{"compound": "RaMg₂SeS₂", "space_group": "No. 71", "method": "r2SCAN", "average volume per atom [Å^3/atom]": 25.0}
{"compound": "In₂GaN₃", "space_group": "No. 164", "system": "-1.5% uniaxial strain along [0001]", "method": "LDA", "average volume per atom [Å^3/atom]": 11.1}